Calculated properties

InFeIr2O7 (indium iron iridium oxide) (Imma, orthorhombic) / DFT-LDA (remark: not the ground state) / density of states N(E) averaged over approximately E_F ± 0.4 eV 0.699 states/eV per atom / DOS spin polarization near E_F -13.25 % / largest on-site spin moment 3.448 Bohr magnetons
Ga4Al4TeSe7 (P3m1), neutral Se vacancy (site 7 of 7), 48-atom cell, from the pure elements / MACE-MPA-0 (machine-learned potential) (remark: doubtful: it includes the strain energy of another functional's geometry) / energy of formation 2.5 eV
CrW5Pt2 intermetallic (P-4m2, tetragonal) / SevenNet-0 (machine-learned potential) / average volume per atom 16 Å^3/atom
UNi4Sn (F-43m), neutral Ni-on-Sn antisite, 24-atom cell / r2SCAN meta-GGA (remark: doubtful) / total spin moment m_s of the cell 7.334 Bohr magnetons
half-Heusler GePtTi (F-43m, cubic), Nb incorporated on the Ti sublattice (NbTi), 1-in-8 replacement / LAK (remark: doubtful: it includes the strain energy of another functional's geometry) / substitutional energy 1.6 eV
ZrS2 (zirconium sulfide) (P2_1/m, monoclinic), (100) surface, 19.2-Å-thick slab / HISS / calculated smallest direct gap 2.456 eV
Sb2SeTe2 (P2_1/m, monoclinic), 2D form, 3-layer / DFT-LDA / valence band maximum below the vacuum level 5.1 eV
LaYO4 (lanthanum yttrium oxide) (Cm, monoclinic), (010) surface, 5.9-Å-thick slab / r2SCAN meta-GGA / γ_surf 1.2 J/m^2
AgSe2NbO7 (Cmcm), Sb substituting for Se, 1 in 8 / r2SCAN+rVV10 / total spin moment m_s of the cell 1 Bohr magnetons / largest on-site spin moment 0.249 Bohr magnetons
BaSrMn2F12 (R-3m) / r2SCAN meta-GGA / E_f -3.4 eV per atom
In2Ga2BAs5 (Cm), (010) surface, 5.9 Å film / DFT (PBEsol) / valence band maximum below the vacuum level 5.0 eV
BaPdP (P-6m2), neutral Pd-on-P antisite, 24-atom cell / r2SCAN meta-GGA (remark: doubtful) / density of states N(E) averaged over approximately E_F ± 0.4 eV 0.487 states/eV per atom